First-principles data

| Crystal | Symmetry | Case | Method | Result |
|---|---|---|---|---|
| Fe₇Pt | No. 65 | - | MACE-MPA-0 (machine-learned potential) | formation energy from the elements -0.03 eV per atom |
| Co₂FeMnNi₄ | No. 25 | -0.5% [001] uniaxial strain | PBEsol | net magnetic moment μ 1.29 μ_B/atom |